Calculated properties

formula, symmetry, method, atomic volume [Å^3/atom]
intermetallic HfTiPt3, "Cmcm, #63", r2SCAN meta-GGA, 16.7
intermetallic NbCo2Al3, "P4/mmm, #123", r2SCAN meta-GGA, 13.0
RhCu2Al3, P4/mmm, MACE-MPA-0 (machine-learned potential), 13.2
vanadium cobalt nickel silicide (VCo2NiSi5), "Imm2, #44", DFT (PBEsol), 12.8